- a-HfO2 surface, F surface density 6.7 nm⁻², ligand transfer F* + GeCl4 → Cl* + GeFCl3, which hands Cl to a top Hf atom (originally bonded to 5 F and 1 O), 1.19 nm² cell: transition-state theory on r2SCAN+rVV10 (remark: this method missed its lab check on barriers; one patch of a glass that a learned potential made; the barrier may be largely the molecule's release from another site; the products lie above the transition state; the surface is metastable, as it has a lower form) log10 of the rate of passing over the activation barrier in s⁻¹ per available site, gas reactant at 1 Torr, 150 °C -2.1, log10 of the rate of passing over the activation barrier in s⁻¹ per available site, gas reactant at 1 Torr, 250 °C -1.6, log10 of the rate of passing over the activation barrier in s⁻¹ per available site, gas reactant at 1 Torr, 350 °C -1.3, log10 k_ads→TS (s⁻¹) at 150 °C, adsorbed state as reactant 1.2, log10 k_ads→TS (s⁻¹) at 250 °C, adsorbed state as reactant 3.2, log10 k_ads→TS (s⁻¹) at 350 °C, adsorbed state as reactant 4.5
- reaction Mo(N(CH3)2)4* + O* → Mo(CH3NCH2)(N(CH3)2)3* + OH* on Mo(321) precovered with 10.8 O per nm², 1.67 nm² cell: r2SCAN+rVV10//rev-vdW-DF2 (remark: the same calculation in rev-vdW-DF2 missed its lab check on clean surfaces' barriers; the layer rearranges into a higher form than its reference, and a lower one may exist) transition-state energy relative to the separately adsorbed reactants 1.28 eV
- cubic GaAl3P4 [P-43m], Pt_i defect, an ordered alloy, in the growth that favours it most, with chemical potentials relative to the elements of -1.29 eV for Pt: r2SCAN with HSE06 band edges (remark: a lower state may be missing; not checked against measurements) E_f(q = +2, E_F = E_VBM) 2.08 eV, E_f(q = +1, E_F = E_VBM) 2.20 eV, E_f(q = 0, E_F = E_VBM) 2.78 eV, ΔH_f (E_F = E_VBM + E_g/2) 2.78 eV
- single F-for-O substitution in an amorphous oxide with cation composition In:Ga:Zn = 3:1:1, mean over sites: HSE06 (remark: a learned potential made the glass; not checked against measurements; the sites that gave a value needn't be typical; some of the neutral vacancies are shallow in r2SCAN, and may ionise in a larger cell) Fermi level, counted upwards from the conduction band minimum, at which the ion takes two electrons and parts into a neutral O vacancy and a distant ion (charge +1) 0.83 eV
- vapor-phase abstraction reaction of RhH(PF3)4 with chlorine atoms producing Rh(PF3)4 and HCl: ωB97X-D3(BJ) reacting Rh-H bond length in reactant 1 1.59 angstrom, Mayer bond order of the reacting Rh-H bond in the first reactant 0.77, net charge on the Rh atom in reactant 1 by Hirshfeld partitioning -0.02 e
- bare (110) face of InP, O atom (bonded to P of the surface) of adsorbed atomic O, coverage 0.68 per nm²: r2SCAN on r2SCAN+rVV10 geometries ground-state Bader charge of O -1.40 e, Bader atomic charge q(O) in the core-hole final state, hole charge counted -0.84 e, adsorbate's uptake of Bader electrons in response to core ionisation (overstates the charge transfer) 0.45
- N on O's site near the interface of Al2O3 on Al0.25Ga0.75N(0001), 1.7 Å into the amorphous Al2O3 from interface 2, the N face, (000-1), of Al0.25Ga0.75N against Al2O3, at a site bonded to 3 Al, Fermi level at the VBM of Al0.25Ga0.75N, against N2 molecules and O2 molecules: r2SCAN (remark: one site in one model; the defect moves or rebonds away from this site; not checked against measurements) defect formation energy in charge state -1 5.94 eV
- homogeneous gas-phase protolytic reaction between CoCl2 and HCOOH producing Co(HCOO)Cl and HCl: transition-state theory with Eckart tunneling on r2SCAN-D4//ωB97X-D3(BJ) (remark: the same calculation in ωB97M-V missed its lab check on rates; overstated, as the saddle lies below the reactants) log₁₀ of the second-order rate constant (cm³ molecule⁻¹ s⁻¹) in the infinite-pressure limit at 100 °C -11.2, log₁₀ of the second-order rate constant (cm³ molecule⁻¹ s⁻¹) in the infinite-pressure limit at 200 °C -11.0, log₁₀ of the second-order rate constant (cm³ molecule⁻¹ s⁻¹) in the infinite-pressure limit at 300 °C -11.0, log₁₀ of the second-order rate constant (cm³ molecule⁻¹ s⁻¹) in the infinite-pressure limit at 400 °C -11.1
- amorphous MgSiO3, reaction Si-O + H2 → Si-H + H-O of one molecule with one Si-O bond, at one 1.62 Å bond picked for a low product, with the attacked Si bonded to 4 O, and the leaving O to 1 Si and 2 Mg at angles of 91° and 170° to the bond: transition-state theory on r2SCAN+rVV10 (remark: not checked against measurements; a learned potential made the glass; other bonds change too; includes the molecule's move from another atom, where it may react more easily; no tunnelling or back reaction) log₁₀(k_0/s⁻¹) at 25 °C, with the zero-point term absorbed into the prefactor k_0 14.0, log₁₀(k_0/s⁻¹) at 400 °C, with the zero-point term absorbed into the prefactor k_0 13.3, log₁₀(k_0/s⁻¹) at 900 °C, with the zero-point term absorbed into the prefactor k_0 13.1
- an As dangling bond (backed by three Ga) with added H near the interface of HfO2 on GaAs(110), 1.1 Å into the GaAs from interface 2, the lower (110) face of GaAs against HfO2: HISS (remark: one site in one model; one charge is only metastable; a lower structure may be missing; the passivant doesn't stay bonded at the defect; the defect moves or rebonds away from this site; its depth differs with its charge; the same calculation in HSE06 missed its lab check) thermodynamic charge transition level ε(0/-1) referenced to the GaAs valence band maximum 1.77 eV
- indium gallium oxide (amorphous, 1 In per 2 Ga), O atom (bonded to 3 In; 3.66 Å from the defect) at an O vacancy holding one H (charge +1; as H on metal; the missing O was bonded to 1 In and 3 Ga; nearest metals Ga at 1.9 Å, Ga at 1.9 Å, Ga at 2.2 Å, In at 2.3 Å and Ga at 3.4 Å): LAK on r2SCAN geometries (remark: such values missed their lab check; a learned potential made the glass) nuclear quadrupole coupling constant C_Q of ¹⁷O 4.07 MHz
- rhombohedral indium gallium zinc oxide (ZnInGaO4) [R3m], Co_Ga defect, ordered model, neutral, 2 unpaired electrons, 1e20 defects/cm³: r2SCAN + T-matrix and Boltzmann transport (remark: this method missed its lab check; leaves out scattering by the defect's spin or reorientation; the real, disordered material conducts heat much less well) κ_ph(300 K) along c 17.1 W/(m·K)
- aqueous cleavage of the Si-C bond of Si(OH)2-CH2 in the ring Si(OH)2CH2(SiH2CH2) (a cluster model of SiC or SiCO) by acid hydrolysis with H3O⁺, 3 further explicit waters, etchant at 1 mol/L, direct path with no adduct: ωB97M-V/SMD//B3LYP-D4 (remark: this method missed its lab check; probably too high, as the hydronium must stay beside the bond) electronic energy of the reactant complex relative to the isolated reactants -35.3 kJ mol⁻¹, electronic energy of the transition state relative to the separated reactants, Si-O forms, Si-C breaks and H transfer 54.8 kJ mol⁻¹, product complex (PC) electronic energy relative to infinitely separated reactants -197.6 kJ mol⁻¹
- hydroxylated α-Al2O3(0001), with 15.3 bridging OH per nm², band of the bend of CH bonded to two C (the 3rd highest in wavenumber of 9 such; 2 modes per cell) at the reacting site after the step O-H* + SiPh(OMe)3 → O-SiPh(OMe)2* + MeOH, 1.4 nm² cell: rev-vdW-DF2 (remark: not checked against measurements; the product may have lower forms) infrared intensity I_⊥ (per cell, field perpendicular to the surface plane) 1.1 km/mol
- an O vacancy with added 2 F near the interface of orthorhombic Hf0.5Zr0.5O2(100) on amorphous Al2O3, 0.0 Å into the amorphous Al2O3 from interface 1: HISS (remark: one site in one model; a lower structure may be missing; not checked against measurements) energy of the passivation reaction with F2 molecules (negative if exothermic), Fermi energy at mid-gap of o-phase Hf0.5Zr0.5O2 -7.02 eV, passivation reaction energy (negative if exothermic) from 2 HF, releasing H2 (Fermi level at mid-gap of orthorhombic Hf0.5Zr0.5O2) -0.94 eV
- cubic aluminum antimonide (AlSb) [F-43m], in tension along [100], other stresses relaxed: r2SCAN transverse strain ε_[010] under an applied tensile strain of 1% -0.3 %, transverse strain ε_[010] under an applied tensile strain of 2.5% -0.8 %, transverse strain ε_[010] under an applied tensile strain of 5% -1.5 %, transverse strain ε_[010] under an applied tensile strain of 7.5% -2.1 %, transverse strain ε_[010] under an applied tensile strain of 10% -2.7 %, transverse strain ε_[010] under an applied tensile strain of 12.5% -3.2 %
- In-Ga-Zn oxide (amorphous, 2:3:1 metal atomic ratio), Zn atom (neighbours O at 2.05, 2.10, 2.12 and 2.14 Å; H at 1.74 Å; nearest metal Ga at 2.87 Å; 1.74 Å from the defect) at interstitial H (charge -1; as H on metal; nearest metals Zn at 1.7 Å, Zn at 2.0 Å, In at 2.4 Å, In at 2.8 Å and Ga at 3.6 Å): r2SCAN (remark: not checked against measurements; a learned potential made the glass; usually not the lowest form at this charge; includes a lasting rearrangement of the glass; without the cell's charged background, about 0.2 eV higher per unit of positive charge; with the core hole its sign may differ) initial-state ΔBE(Zn 1s) vs. the Zn mean in the defect-free film 0.02 eV, initial-state chemical shift of the Zn 1s XPS binding energy from the same atom's defect-free value 0.37 eV
- gaseous FeBr(CO)3, name: bromotricarbonyliron: G0W0@ωB97X-D3(BJ)//ωB97X-D3(BJ) (remark: not checked against measurements; a ground state's spin is unsure) IE of occupied level 13, numbered from the top with degenerate levels merged 15.3 eV, IE of occupied level 14, numbered from the top with degenerate levels merged 15.5 eV, IE of occupied level 15, numbered from the top with degenerate levels merged 16.5 eV, IE of occupied level 16, numbered from the top with degenerate levels merged 16.9 eV, IE of occupied level 17, numbered from the top with degenerate levels merged 17.3 eV, IE of occupied level 18, numbered from the top with degenerate levels merged 19.7 eV
- α-cristobalite SiO2(101) with 4.9 single silanols per nm², N atom (in C2CoNO3; bonded to O and Co) of the adsorbed product of the step Co(CO)3(NO) → Co(CO)2(NO)* + CO, coverage 0.61 per nm²: HSE06 ΔSCF on r2SCAN+rVV10 geometries (remark: its lab check passed, but had no case like this; the product may have lower forms) N 1s core-level binding energy (CLBE, from the surface's pre-adsorption vacuum level, aligned to one measured peak) 407.26 eV
- alpha-gallium nitride, nearest-neighbor In_Ga–Mn_Ga pair, charge 0, spin 2, about Cs symmetry, nucleus: Ga with 4 N at 1.93 to 1.96 Å, 3.23 Å from the atom with the most spin, mean of 2 alike: PBEsol on HSE06 geometries nuclear quadrupole coupling constant (NQCC) of gallium-69 -6.51 MHz, integrated spin magnetization in the atom's Voronoi volume 0.015 electrons
- amorphous In-Ga-Zn oxide (In:Ga:Zn = 1:1:4), Ga atom (bonded to 4 O at 1.85 to 1.87 Å), defect-free, quenched sample 6: r2SCAN with semicore states (remark: such values missed their lab check; a learned potential made the glass) C_Q (e²qQ/h) of ⁷¹Ga -11.0 MHz
- GaSb (F-43m) with Zn on 6.25% of the Ga sites (1.1×10²¹ cm⁻³), periodic array of neutral dopants, at the undoped r2SCAN+rVV10 lattice, no spin-orbit coupling: LAK on r2SCAN geometries (remark: the same calculation in HSE06 missed its lab check) shift of the absorption onset to higher energy on adding as many holes to the rigid bands of the undoped host 0.706 eV, optical effective mass of the undoped host at the same hole concentration in the rigid-band approximation 0.354 m₀, unscreened Drude plasma frequency of the pure host with equivalent rigid-band hole doping 2.07 eV
- gas-phase abstraction Ni(EtCp)2 + OH → Ni(cyclo[C(CH2CH2)CHCHCHCH])(EtCp) + H2O: ωB97M-V//ωB97X-D3(BJ) (remark: this method missed its lab check on transition metals' reaction enthalpies) 298 K reaction enthalpy -59.2 kJ mol⁻¹, Δ_rG(100 °C, 1 bar) -53.4 kJ mol⁻¹, Δ_rG(200 °C, 1 bar) -52.3 kJ mol⁻¹, Δ_rG(300 °C, 1 bar) -51.3 kJ mol⁻¹, Δ_rG(400 °C, 1 bar) -50.4 kJ mol⁻¹
- diamond (carbon), nearest-neighbor O_C–Sn_C pair, charge -2, C1 but nearly Cs symmetry, atom: the defect's O, with 1 C and 1 Sn as neighbours: r2SCAN on-site force constant along the stiffest axis (all other atoms fixed) 102.5 eV/Å², middle eigenvalue of the on-site force-constant matrix with all other atoms held fixed 34.3 eV/Å², on-site force constant along the softest direction (all other atoms fixed) 5.92 eV/Å²
- wurtzite CdS [P63mc], Re on Cd's site: DD-RSH-CAM upper limit of the stable charge-state range 3 e, lowest stable charge state 0.00 e
- indium gallium oxide (amorphous, 1 In per 5 Ga), Ga atom (bonded to 4 O; 3.45 Å from the defect) at an O vacancy holding one H (charge -1; as H on metal; the missing O was bonded to 3 Ga; nearest metals Ga at 1.8 Å, Ga at 1.8 Å, Ga at 2.6 Å, Ga at 3.4 Å and Ga at 3.5 Å): r2SCAN (remark: not checked against measurements; a learned potential made the glass; metals trap two of the electrons, and in HSE06 such forms are almost never as stable as charge +1; includes a lasting rearrangement of the glass; without the cell's charged background, about 0.2 eV higher per unit of positive charge; with the core hole its sign may differ) initial-state ΔBE(Ga 1s) vs. the Ga mean in the defect-free film -0.25 eV, initial-state chemical shift of the Ga 1s XPS binding energy from the same atom's defect-free value -0.23 eV
- α-gallium oxide, Ce_Ga defect: HSE06 (remark: a further charge may be stable; not checked against measurements) lowest stable charge state 0.00 e
- amorphous Si4O5N2, reaction Si-O + HCl → Si-Cl + H-O of one molecule with one Si-O bond, mean over 3 typical bonds: r2SCAN+rVV10 (remark: this method missed its lab check on reaction energies; a learned potential made the glass; many such bonds gave no path; at some sites the attacked bond doesn't fully break) energy of reaction from the separated gas molecule and glass, negative when energetically favored 1.30 eV
- reaction Hf(CH3)2(NH3)Cp2* → Hf(CH3)2Cp2* + NH3* on Hf/N-terminated HfN(100): harmonic transition-state theory on optB88-vdW//rev-vdW-DF2 (remark: the same calculation in rev-vdW-DF2 missed its lab check on barriers; an adsorbed state has a lower form, perhaps behind a barrier; no saddle was found on the path) common logarithm of the rate constant of the back reaction in s⁻¹ per site, at 300 °C and unit coverages 13.1
- SiO2 on 4H-SiC(11-20), C atom (bonded to 4 Si at 1.81 to 1.91 Å; bonded to the added Si; 2.3 Å into the 4H-SiC from the interface) at Si on C's site (charge +2; 2.6 Å into the 4H-SiC from the interface) in a stack: PBEsol ΔSCF on HSE06 geometries (remark: atoms' shifts narrowly missed their lab check; one small model of the interface; includes a wider rearrangement of the stack; atoms move off their sites; not converged with the cell's size) XPS binding-energy shift of C 1s from the same atom's defect-free value 0.69 eV, initial-state part of the defect-induced C 1s BE shift (same atom, with vs. without the defect) 0.85 eV
- indium zinc oxide (amorphous, 2 In per 1 Zn), O atom (bonded to 1 In and 3 Zn at 1.93 to 2.24 Å), defect-free, quenched sample 6: LAK on r2SCAN geometries (remark: such values missed their lab check; a learned potential made the glass) nuclear quadrupole coupling constant C_Q of ¹⁷O 1.17 MHz
- indium gallium oxide (amorphous, 2 In per 1 Ga), O atom (neighbours Ga at 2.00 Å (which has 4 O), Ga at 2.01 Å (6 O), In at 2.18 Å (5 O), In at 2.22 Å (5 O); 2.34 Å from the defect) at interstitial H (charge -1; as H on metal; nearest metals Ga at 1.8 Å, In at 1.9 Å, Ga at 2.5 Å, Ga at 2.9 Å and Ga at 3.1 Å): HSE06 ΔSCF on r2SCAN geometries (remark: not checked against measurements; a learned potential made the glass; usually not the lowest form at this charge; without the cell's charged background, about 0.2 eV higher per unit of positive charge) core-electron binding energy shift ΔCEBE of O 1s from the O mean in the defect-free film -0.24 eV